DFT results

When the (11-20) facet of La2LuScO6 in P-6m2 (7.5 Å film) is calculated with HSE06 hybrid DFT, the ionization potential (IP) is 5.43 eV. When a neutral Nb-site vacancy (v(Nb)) in NbV5Mo2 in I4/mmm (32-atom cell) is calculated with HSE06 hybrid DFT, the D(E) averaged from about 0.4 eV below to about 0.4 eV above E_F is 0.981 states/eV per atom. When the (11-20) facet of TiCoSi4 in R-3m (5.4 Å film) is calculated with SCAN+rVV10, the computed band gap E_g is 0.00 eV. We ran HSE06 hybrid DFT on YWN3 in C2/c and found that its lattice parameter a is 11.04 Å, its lattice parameter b is 9.531 Å, its c is 6.246 Å, its volumetric mass density is 6.856 g/cm³, its nearest-neighbor distance averaged over all atoms is 1.916 Å and its angle between the a and c axes of the conventional cell is 111.9 deg. We ran HSE06 hybrid DFT on substitutional Zr on the Ca site (Zr(Ca)) (next to 4 Au and 3 Pt) in Ca2PtAu in Amm2 (1 in 12) (remark: doubtful) and found that its energy of substitution is 0.50 eV. We ran HSE06 hybrid DFT on the (100) surface of Ca2Pd2Bi in C2/c (9.7 Å film) and found that its computed band gap E_g is 0.46 eV. We ran TPSS on corundum-type indium oxide and found that its optical transition energy (median) is 7.338 eV. We ran MACE-MPA-0 (machine-learned potential) on CsCO3 in R-3c (remark: doubtful: it relaxed to a cell whose proportions differ from the given one's by over 8%) and found that its shear modulus (VRH average) is 4.97 GPa, its modulus of elasticity (Hill average) is 13.76 GPa, its elastic modulus C11 is 27.44 GPa, its elastic modulus C12 is 14.21 GPa, its elastic modulus C13 is 16.09 GPa and its elastic modulus C33 is 29.05 GPa. When S substituting for O (2-fold site) in Rb3NaW2O8 in P-3m1 (1 in 24) is calculated with HSE06 hybrid DFT (remark: doubtful: it includes the strain energy of another functional's geometry), the energy of substitution is 2.30 eV. We ran HSE06+D3(BJ) on a neutral Se-site vacancy (V(Se)) (site 2 of 5) in HfPt3Se5Te3 in P3m1 (36-atom cell, from the pure elements) (remark: doubtful: it includes the strain energy of another functional's geometry) and found that its E_form is 2.52 eV. We ran r2SCAN meta-GGA on substitutional C on the P site (C(P)) in paraelectric SnPS3 (1 in 8) and found that its computed widest gap in the density of states around E_F is 1.820 eV and its computed HOMO-LUMO gap is 0.000 eV. We ran r2SCAN meta-GGA on substitutional Sn on the Ga site (Sn(Ga)) in Sr4GaSi3 in Pmm2 (1 in 4) and found that its lattice parameter a is 4.160 Å, its lattice parameter b is 4.826 Å, its c is 11.48 Å, its doped-site bond distance d_avg, averaged over the 2 nearest neighbours is 2.683 Å and its ΔV_atom/V_atom is 0.812 %. We ran HSE06 hybrid DFT on substitutional Sc on the Y site (Sc(Y)) in Y2GaTe in R-3m (1 in 14) and found that its D(E) averaged from about 0.4 eV below to about 0.4 eV above E_F is 0.323 states/eV per atom. When the (100) facet of Hf3NbCN2 in I4mm (4.5 Å film) is calculated with r2SCAN meta-GGA, the work function is 2.87 eV. When Fe6Co4PtNi in P4mm is calculated with r²SCAN-L, the D(E) averaged from about 0.4 eV below to about 0.4 eV above E_F is 0.794 states/eV per atom, the spin polarization ratio near the Fermi energy is -65.54 % and the highest spin magnetic moment among all atomic sites is 3.040 μB. When the (10-10) facet of Pb4Cd2Se5Te in P-3m1 (3.7 Å film) is calculated with optB88-vdW, the E_vac − E_CBM is 4.17 eV. When the (110) surface of ReGaSi in P4/nmm (11.2 Å film) is calculated with HSE06 hybrid DFT, the computed band gap E_g is 0.00 eV. When the (11-20) facet of Ag3Al in R-3m (7.2 Å film) is calculated with r2SCAN meta-GGA, the work function is 4.26 eV. We ran r²SCAN+rVV10 on Pb7S2Se2Te3 in P-1 and found that its V/N is 30.3 Å3/atom. We ran DFT (PBEsol) on a neutral O-site vacancy (V(O)) (site 2 of 3) in Mn4SnO8 in C2/m (26-atom cell, from the pure elements) (remark: not the ground state; doubtful: the cell, or its vacuum, may be too small for this result) and found that its E_form is 4.03 eV. We ran DFT (PBEsol) on Rb3Na6Sb2AsO12 in I222 and found that its ΔH_mix relative to RbNa2SbO4 (I-42m) and RbNa2AsO4 (I-42m) is 3.018 meV atom⁻¹. We ran r2SCAN meta-GGA on the (100) surface of BaPtGa in P4/nmm (4.6 Å film) (remark: doubtful) and found that its D(E) averaged from about 0.2 eV below to about 0.2 eV above E_F is 0.625 states/eV per atom. We ran HSEsol on the (001) facet of AgAl in P21/m (19.9 Å film) (remark: doubtful: it includes the strain energy of another functional's geometry) and found that its surface energy σ is 1.09 J/m². We ran r2SCAN meta-GGA on AuBi2Te in R-3m and found that its E_form is -0.05 eV/atom. When Sc8SnGe3Se4 in R-3m is calculated with PET-OMAD-S (machine-learned potential), the elastic modulus C44 is 69.92 GPa, the maximum phonon frequency at Γ (simulation cell) is 277.6 cm-1, the ΔH_mix relative to Sc2GeSe (R-3m) and Sc2SnSe (R-3m) is 17.95 meV atom⁻¹, the Poisson's ratio from the Hill-averaged bulk and shear moduli is 0.264, the polycrystalline longitudinal elastic wave velocity v_l is 5.097 km s⁻¹ and the transverse elastic wave velocity in the polycrystal is 2.884 km s⁻¹. When substitutional Au on the Pt site (Au(Pt)) (site 1 of 2) in D024 TiPt3 (8.33% Au) is calculated with r²SCAN-L, the D(E) averaged from about 0.4 eV below to about 0.4 eV above E_F is 0.627 states/eV per atom. We ran DSH on substitutional Cl on the S site (Cl(S)) (next to 3 Mg and 1 Zn) in MgZn2S3 in P63mc (16.7% Cl) (remark: doubtful: the cells may be in different spin or electronic states, so their differences needn't come from the stated change) and found that its computed widest gap in the density of states around E_F is 1.664 eV. We ran DFT (PBEsol) on the (110) surface of Co2ZnGe in P4/mmm (10.0 Å film) and found that its work function is 4.92 eV. We ran HSE06 hybrid DFT on the (11-20) surface of BaPdP in P63/mmc (6.2 Å film) (remark: doubtful: it includes the strain energy of another functional's geometry) and found that its surface energy σ is 0.82 J/m². We ran rev-vdW-DF2 on the (100) facet of ZrPdAg in I4mm (8.7 Å film) and found that its work function is 4.20 eV. When Al2Si2S5O in Cm is calculated with BEEF-vdW (remark: doubtful), the hole conductivity effective mass (directional harmonic mean) is 0.647 m₀. When the (110) facet of Ba8ZnGa2 in C2/m (5.5 Å film) is calculated with r2SCAN meta-GGA, the D(E) averaged from about 0.2 eV below to about 0.2 eV above E_F is 0.988 states/eV per atom.